Computed values

[HSE] monoclinic ZrO2 [P21/c], Nb on Zr's site next to interstitial F, charge -1, spin 1/2, about C1 symmetry: total fluorine spin population = 0.00 electrons, total niobium spin population = 0.77 electrons, total oxygen spin population = 0.19 electrons, total zirconium spin population = 0.04 electrons
[DD-PBE0 on HSE06 geometries] α-gallium mononitride, nearest-neighbor F_N–In_Ga pair, charge +1, spin 1/2, about Cs symmetry (remark: this charge is never the stable one): total fluorine spin population = 0.14 electrons, total gallium spin population = 0.16 electrons, total indium spin population = 0.31 electrons, total nitrogen spin population = 0.39 electrons